When ligand dissociation AlH₂(acac)* → acac* + AlH₂* on the (111) facet of Pt (acac: acetylacetonate) is calculated with harmonic transition-state theory on RPBE//rev-vdW-DF2 (remark: a bond is so stretched that an adsorbate may be little more than its pieces; the path may rise further; only an estimate, as no saddle converged; further bonds break past the saddle), the log10(k_rev/s⁻¹) at 300 °C, per site at unit coverages is 5.2.

We ran harmonic transition-state theory on rev-vdW-DF2 on the reaction NiCp(NO)* → Ni(cyclo[CCHCHCHCH])(NO)* + H* on Ni/Si-terminated NiSi(010) (axes b < a < c) (remark: this method missed its lab check on barriers; an adsorbate's ring lies on the surface, and has nearly left its metal) and found that its log10(k_rev/s⁻¹) at 300 °C, per site at unit coverages is 0.3.

When the reaction CH3OH* → CH2OH* + H* on Ir(111) precovered with 1.9 hfac per nm² (1.61 nm² cell, hfac: hexafluoroacetylacetonate) is calculated with harmonic transition-state theory on RPBE//rev-vdW-DF2, the log10(k_rev/s⁻¹) at 300 °C, per site at unit coverages is 6.4.

When the reaction Ru(Me-amd)2(CO)2* → Ru(CH3NC(CH3)NCH2)(Me-amd)(CO)2* + H* on Ru/Si-terminated CsCl-type RuSi(110) (Me-amd: N,N'-dimethylacetamidinate) is calculated with harmonic transition-state theory on RPBE//rev-vdW-DF2 (remark: the barrier may be too low, as DFT didn't follow the whole path), the log10(k_rev/s⁻¹) at 300 °C, per site at unit coverages is -2.1 and the reactive sticking coefficient at 300 °C (log10) is -31.5.

When the reaction H2O* + O* → 2 OH* on Ni-terminated δ-Ni2Si(100) (axes b < a < c) precovered with 15.3 Si per nm² (cell cross-section 1.05 nm^2) is calculated with harmonic transition-state theory on optB88-vdW//rev-vdW-DF2 (remark: the same calculation in rev-vdW-DF2 missed its lab check on clean surfaces' barriers), the log10(k_rev/s⁻¹) at 300 °C, per site at unit coverages is 9.9.

When the reaction Ni(EtCp)2* → Ni(cyclo[C(CHCH3)CHCHCHCH])(EtCp)* + H* on Al/Ni-terminated NiAl(110) is calculated with harmonic transition-state theory on optB88-vdW//rev-vdW-DF2 (remark: the same calculation in rev-vdW-DF2 missed its lab check on barriers; an adsorbate's ring lies on the surface, and has nearly left its metal), the log10(k_rev/s⁻¹) at 300 °C, per site at unit coverages is 4.3.

We ran harmonic transition-state theory on RPBE//rev-vdW-DF2 on the reaction Ru(dmpd)* → Ru* + dmpd* on Ru(10-15) precovered with 13.3 O per nm² (1.35 nm² cell, dmpd: 2,4-dimethylpentadienyl) (remark: the layer rearranges into a higher form than its reference, and a lower one may exist; the surface itself rearranges; the search may have missed a lower arrangement of the layer; only an estimate, as no saddle converged) and found that its log10(k_rev/s⁻¹) at 300 °C, per site at unit coverages is 2.5.

When the cleavage of Si₂H₆* into SiH₃SiH₂* and H* on the (111) face of rhodium predosed with 2.5 Me-amd per square nanometre (1.57 nm² cell, Me-amd: N,N'-dimethylacetamidinate) is calculated with harmonic transition-state theory on RPBE//rev-vdW-DF2 (remark: an adsorbate has partly split; the saddle has no imaginary mode on a rigid slab; the saddle is mainly another motion than the bond's breaking; further bonds break past the saddle), the log10(k_rev/s⁻¹) at 300 °C, per site at unit coverages is -15.7.

We ran harmonic transition-state theory on RPBE//rev-vdW-DF2 on the bond-breaking step CH₃OH* → CH₂OH* + hydrogen adatom on molybdenum (110) with a preadsorbed CO density of 12.5 nm⁻² (cell cross-section 1.12 nm^2) and found that its log10(k_rev/s⁻¹) at 300 °C, per site at unit coverages is 8.0 and its log10 of the unblocked reaction probability per gas-surface encounter at 300 °C (no blocking by the layer) is -26.9.

We ran harmonic transition-state theory on optB88-vdW//rev-vdW-DF2 on the reaction AlI3* + NiCl2* → AlClI3* + NiCl* on Al-terminated Ni2Al3(10-11) (remark: the same calculation in rev-vdW-DF2 missed its lab check on barriers; an adsorbate has partly split; further bonds break past the saddle) and found that its log10(k_rev/s⁻¹) at 300 °C, per site at unit coverages is 5.5.

We ran harmonic transition-state theory on RPBE//rev-vdW-DF2 on the reaction Cu(P(CH3)3)(acac)* → Cu(P(CH3)3)* + acac* on Al-terminated θ-CuAl2(001) precovered with 10.9 Al per nm² (1.83 nm² cell, acac: acetylacetonate) (remark: the surface itself rearranges; the layer rearranges into a higher form than its reference, and a lower one may exist; the saddle has no imaginary mode on a rigid slab; an earlier saddle may be higher) and found that its log10(k_rev/s⁻¹) at 300 °C, per site at unit coverages is 0.4.

We ran harmonic transition-state theory on optB88-vdW//rev-vdW-DF2 on the reaction Mo(PF3)* → Mo* + PF3* on Mo/Si-terminated tetragonal MoSi2(110) (remark: the same calculation in rev-vdW-DF2 missed its lab check on barriers; the saddle has no imaginary mode on a rigid slab) and found that its log10(k_rev/s⁻¹) at 300 °C, per site at unit coverages is 11.4.

We ran harmonic transition-state theory on RPBE//rev-vdW-DF2 on the elementary step SiH₄* + Cl* → SiH₃* + HCl* on Co/Si-terminated CoSi₂(110) (remark: only an estimate, as no saddle converged; a reactant or product has no intact minimum) and found that its log10(k_rev/s⁻¹) at 300 °C, per site at unit coverages is 6.6.

We ran harmonic transition-state theory on r2SCAN+rVV10//rev-vdW-DF2 on decomposition of Zn(Me-amd)(C₂H₅)* to Zn(C₂H₅)* + Me-amd* on the (0001) face of Co (Me-amd: N,N'-dimethylacetamidinate) (remark: the same calculation in rev-vdW-DF2 missed its lab check on barriers; no saddle, as the path falls straight to the products; a reactant or product has no intact minimum) and found that its log10(k_rev/s⁻¹) at 300 °C, per site at unit coverages is 5.9.

We ran harmonic transition-state theory on r2SCAN+rVV10//rev-vdW-DF2 on the step Si₃H₈* + I* → SiH₃SiH₂SiH₂* + HI* on Si-terminated NbSi₂(101̄2) at a pre-existing I coverage of 5.2 per nm² (cell cross-section 1.53 nm^2) (remark: the same calculation in rev-vdW-DF2 missed its lab check on clean surfaces' barriers; the layer rearranges into a higher form than its reference, and a lower one may exist; the barrier may be too high, as the path starts above the reactants' lowest state; the surface itself rearranges) and found that its log10(k_rev/s⁻¹) at 300 °C, per site at unit coverages is 0.5.

When the reaction ScI* + H* → Sc* + HI* on Sc/Si-terminated ScSi(010) (axes c < a < b) is calculated with harmonic transition-state theory on optB88-vdW//rev-vdW-DF2 (remark: the same calculation in rev-vdW-DF2 missed its lab check on barriers; the saddle is mainly another motion than the bond's breaking), the log10(k_rev/s⁻¹) at 300 °C, per site at unit coverages is 12.9.

When the Al(CH₃)₂ClF* fragmentation step giving Al(CH₃)ClF* + CH₃* on a RuAl(110) slab with an Al/Ru mixed termination is calculated with harmonic transition-state theory on rev-vdW-DF2 (remark: this method missed its lab check on barriers; the barrier may be too low, as DFT didn't follow the whole path), the log10(k_rev/s⁻¹) at 300 °C, per site at unit coverages is 5.5.

When the decomposition of adsorbed WOF to adsorbed WF and adsorbed O on silicon-terminated tetragonal WSi₂(112) with 9.6 preadsorbed oxygen atoms per square nanometer (cell cross-section 1.24 nm^2) is calculated with harmonic transition-state theory on optB88-vdW//rev-vdW-DF2 (remark: the same calculation in rev-vdW-DF2 missed its lab check on clean surfaces' barriers; the surface itself rearranges; the layer rearranges into a lower form than its reference; an adsorbed state may be short-lived; the layer has a lower arrangement that the search missed; the barrier may be too high, as the path starts above the reactants' lowest state; the saddle has no imaginary mode on a rigid slab; the layer rearranges into a higher form than its reference, and a lower one may exist; the search may have missed a lower arrangement of the layer; may include a further rebuilding of the surface; the barrier may be too low, as DFT didn't follow the whole path), the log10(k_rev/s⁻¹) at 300 °C, per site at unit coverages is -6.1.

We ran harmonic transition-state theory on RPBE//rev-vdW-DF2 on NiCl₂* scission to NiCl* + Cl* on Si-terminated NiSi₂ (111) precovered by 8.7 Cl nm⁻² (cell cross-section 1.15 nm^2) (remark: the surface itself rearranges; the layer rearranges into a higher form than its reference, and a lower one may exist; the saddle has no imaginary mode on a rigid slab) and found that its log10(k_rev/s⁻¹) at 300 °C, per site at unit coverages is 4.2.

We ran harmonic transition-state theory on r2SCAN+rVV10//rev-vdW-DF2 on the surface reaction Si₂H₆(ads) → 2 SiH₃(ads) on Co/Si-terminated CoSi(100) with 3.4 CO per nm² coadsorbed (cell cross-section 1.17 nm^2) (remark: the same calculation in rev-vdW-DF2 missed its lab check on clean surfaces' barriers; the slab's lower magnetic state isn't used) and found that its log10(k_rev/s⁻¹) at 300 °C, per site at unit coverages is 2.9 and its log10 of the unblocked reaction probability per gas-surface encounter at 300 °C (no blocking by the layer) is 0.0.

When the reaction CH3* → CH2* + H* on Si-terminated Mo3Si(110) precovered with 7.4 CH3 per nm² (cell cross-section 1.35 nm^2) is calculated with harmonic transition-state theory on optB88-vdW//rev-vdW-DF2 (remark: the same calculation in rev-vdW-DF2 missed its lab check on clean surfaces' barriers; the layer rearranges into a lower form than its reference; the layer has a lower arrangement that the search missed; the barrier may be too high, as the path starts above the reactants' lowest state), the log10(k_rev/s⁻¹) at 300 °C, per site at unit coverages is 7.1.

We ran harmonic transition-state theory on RPBE//rev-vdW-DF2 on SiF₂I₂* dissociation to SiF₂I* and I* on C54-phase TiSi₂(131) with mixed Si/Ti termination (indexed with a < b < c) (remark: it probably has a faster way to split; no saddle, as the path falls straight to the products; a reactant or product has no intact minimum) and found that its log10(k_rev/s⁻¹) at 300 °C, per site at unit coverages is 0.6.

We ran harmonic transition-state theory on optB88-vdW//rev-vdW-DF2 on the surface reaction RhF₄(ads) → RhF₃(ads) + F(ads) on Al/Rh-terminated RhAl(110) initially covered with 7.9 C adatoms per nm² (cell cross-section 1.01 nm^2) (remark: the same calculation in rev-vdW-DF2 missed its lab check on clean surfaces' barriers; the surface itself rearranges; a bond is so stretched that an adsorbate may be little more than its pieces; the layer rearranges into a lower form than its reference; an adsorbed state may be short-lived; the layer rearranges into a higher form than its reference, and a lower one may exist; the layer has a lower arrangement that the search missed; counts from the reactant's rearranged layer; may include a further rebuilding of the surface; the layer is metastable; no saddle was found on the path; further bonds break past the saddle) and found that its log10(k_rev/s⁻¹) at 300 °C, per site at unit coverages is -5.8.

We ran harmonic transition-state theory on RPBE//rev-vdW-DF2 on cyclo[C(CH₃)CH₂CH₂CH₂CH]* + * → cyclo[C(CH₃)CH₂CH₂CHCH]* + H* on HfN(100) (Hf/N-terminated) and found that its log10(k_rev/s⁻¹) at 300 °C, per site at unit coverages is 3.1 and its reactive sticking coefficient at 300 °C (log10) is -13.3.

When the reaction Mo(NH2)(CO)3* → Mo(CO)3* + NH2* on Mo/N-terminated β-Mo2N(001) is calculated with harmonic transition-state theory on RPBE//rev-vdW-DF2 (remark: a ligand is bound by another atom than usual), the log10(k_rev/s⁻¹) at 300 °C, per site at unit coverages is 12.7.

When the dissociation of adsorbed SiH₃Cl into adsorbed SiH₂Cl and adsorbed H on the Si-terminated (011) surface of PtSi (b < a < c setting) precovered with 15.8 Si per nm² (cell cross-section 1.58 nm^2) is calculated with harmonic transition-state theory on RPBE//rev-vdW-DF2 (remark: the surface itself rearranges; the layer rearranges into a lower form than its reference; an adsorbed state may be short-lived; the search may have missed a lower arrangement of the layer), the log10(k_rev/s⁻¹) at 300 °C, per site at unit coverages is -1.2.

We ran harmonic transition-state theory on optB88-vdW//rev-vdW-DF2 on Ta(NH)I₃* → TaNI₃* + H* on the N-terminated ε-TaN(101̄1) surface (remark: the same calculation in rev-vdW-DF2 missed its lab check on barriers; further bonds break past the saddle) and found that its log10(k_rev/s⁻¹) at 300 °C, per site at unit coverages is -13.6.